With the Boltzmann equation for a metal (on r2SCAN's electron-phonon coupling, with PBEsol's spin-orbit correction), we obtain for AlHf2C MAX phase an electron MFP at 300 K (r²SCAN, incl. SOC correction if any) of 11.0 nm, a resistivity due to phonon scattering at 300 K, calculated with the r2SCAN functional and any correction for spin-orbit interaction of 16.49 uOhm cm, a r2SCAN square-wire resistivity ρ (w = 8 nm, T = 300 K, any SOC correction included) of 22.1 uOhm cm, a Drude relaxation time at 300 K (r2SCAN, with any spin-orbit correction) of 16.7 fs, a ratio of the largest to the smallest principal resistivity of 4.36 and an electron-phonon resistivity at 300 K along the direction of highest conductivity of 12.25 uOhm cm. Calculations on InPdEr (P-62m) with phonons alone in r2SCAN, at 300 K yield an electron MFP at 300 K (r²SCAN, incl. SOC correction if any) of 4.4 nm and a resistivity due to phonon scattering at 300 K, calculated with the r2SCAN functional and any correction for spin-orbit interaction of 48.01 uOhm cm. Calculations on TlLi2 (Cmcm) with the Boltzmann equation for a metal (on r2SCAN's electron-phonon coupling, with PBEsol's spin-orbit correction) yield an electron MFP at 300 K (r²SCAN, incl. SOC correction if any) of 7.5 nm, a resistivity due to phonon scattering at 300 K, calculated with the r2SCAN functional and any correction for spin-orbit interaction of 23.45 uOhm cm, a r2SCAN square-wire resistivity ρ (w = 8 nm, T = 300 K, any SOC correction included) of 29.8 uOhm cm, a Drude relaxation time at 300 K (r2SCAN, with any spin-orbit correction) of 8.1 fs, a ratio of the largest to the smallest principal resistivity of 2.34 and an electron-phonon resistivity at 300 K along the direction of highest conductivity of 17.22 uOhm cm. Calculations on Pd12NbSc3 (P4/mmm) with phonons alone in r2SCAN, at 300 K yield an electron MFP at 300 K (r²SCAN, incl. SOC correction if any) of 25.5 nm and a phonon-limited electrical resistivity at 300 K of 12.06 uOhm cm. Measurements on TiGe (Pnma) find a resistivity of 152.2 μΩ cm (298 K). With phonons alone in r2SCAN, at 300 K, we obtain for TiGe (Pnma) an electron MFP at 300 K (r²SCAN, incl. SOC correction if any) of 15.3 nm and a phonon-limited electrical resistivity at 300 K of 30.22 uOhm cm. Calculations on Al3Zr3C (Fd-3m) with phonons alone in r2SCAN, at 300 K yield an electron MFP at 300 K (r²SCAN, incl. SOC correction if any) of 1.7 nm and a resistivity due to phonon scattering at 300 K, calculated with the r2SCAN functional and any correction for spin-orbit interaction of 161.40 uOhm cm. With the Boltzmann equation for a metal (on r2SCAN's electron-phonon coupling, with PBEsol's spin-orbit correction), we obtain for TiHfN2 (R-3m) an electron MFP at 300 K (r²SCAN, incl. SOC correction if any) of 3.5 nm, a phonon-limited electrical resistivity at 300 K of 21.73 uOhm cm, a r2SCAN square-wire resistivity ρ (w = 8 nm, T = 300 K, any SOC correction included) of 28.9 uOhm cm, a Drude relaxation time at 300 K (r2SCAN, with any spin-orbit correction) of 4.5 fs, a r2SCAN electrical resistivity anisotropy ratio (max/min, including any SOC correction) of 1.20 and a lowest principal value of ρ_e-ph at 300 K from r2SCAN with any correction for spin-orbit interaction of 20.52 uOhm cm. Calculations on Ca2ScPt7As3 (I-4m2) with the Boltzmann equation for a metal (on r2SCAN's electron-phonon coupling, with PBEsol's spin-orbit correction) yield an electron MFP at 300 K (r²SCAN, incl. SOC correction if any) of 7.4 nm, a phonon-limited electrical resistivity at 300 K of 59.97 uOhm cm, a r2SCAN square-wire resistivity ρ (w = 8 nm, T = 300 K, any SOC correction included) of 87.4 uOhm cm, a Drude relaxation time at 300 K (r2SCAN, with any spin-orbit correction) of 14.3 fs, a r2SCAN electrical resistivity anisotropy ratio (max/min, including any SOC correction) of 1.38 and a lowest principal value of ρ_e-ph at 300 K from r2SCAN with any correction for spin-orbit interaction of 54.46 uOhm cm. Calculations on Ti6Ge5 (Ibam) with phonons alone in r2SCAN, at 300 K yield an electron MFP at 300 K (r²SCAN, incl. SOC correction if any) of 1.5 nm and a resistivity due to phonon scattering at 300 K, calculated with the r2SCAN functional and any correction for spin-orbit interaction of 173.48 uOhm cm. Calculations on PtLi (P-6m2) with the Boltzmann equation for a metal (on r2SCAN's electron-phonon coupling, with PBEsol's spin-orbit correction) yield an electron MFP at 300 K (r²SCAN, incl. SOC correction if any) of 22.6 nm, a phonon-limited electrical resistivity at 300 K of 5.38 uOhm cm, a r2SCAN square-wire resistivity ρ (w = 8 nm, T = 300 K, any SOC correction included) of 8.3 uOhm cm, a Drude relaxation time at 300 K (r2SCAN, with any spin-orbit correction) of 22.1 fs, a r2SCAN electrical resistivity anisotropy ratio (max/min, including any SOC correction) of 3.68 and a lowest principal value of ρ_e-ph at 300 K from r2SCAN with any correction for spin-orbit interaction of 4.07 uOhm cm. With the Boltzmann equation for a metal (on r2SCAN's electron-phonon coupling, with PBEsol's spin-orbit correction), we obtain for AlHf4P (I422) an electron MFP at 300 K (r²SCAN, incl. SOC correction if any) of 9.7 nm, a phonon-limited electrical resistivity at 300 K of 32.18 uOhm cm, a r2SCAN square-wire resistivity ρ (w = 8 nm, T = 300 K, any SOC correction included) of 40.3 uOhm cm, a Drude relaxation time at 300 K (r2SCAN, with any spin-orbit correction) of 19.3 fs, a r2SCAN electrical resistivity anisotropy ratio (max/min, including any SOC correction) of 1.56 and a lowest principal value of ρ_e-ph at 300 K from r2SCAN with any correction for spin-orbit interaction of 24.50 uOhm cm. With the Boltzmann equation for a metal (on r2SCAN's electron-phonon coupling, with PBEsol's spin-orbit correction), we obtain for SnMg2Sc (P4/mmm) an electron MFP at 300 K (r²SCAN, incl. SOC correction if any) of 17.5 nm, a resistivity due to phonon scattering at 300 K, calculated with the r2SCAN functional and any correction for spin-orbit interaction of 10.28 uOhm cm, a r2SCAN square-wire resistivity ρ (w = 8 nm, T = 300 K, any SOC correction included) of 29.7 uOhm cm, a Drude relaxation time at 300 K (r2SCAN, with any spin-orbit correction) of 22.7 fs, a r2SCAN electrical resistivity anisotropy ratio (max/min, including any SOC correction) of 1.20 and a lowest principal value of ρ_e-ph at 300 K from r2SCAN with any correction for spin-orbit interaction of 9.71 uOhm cm.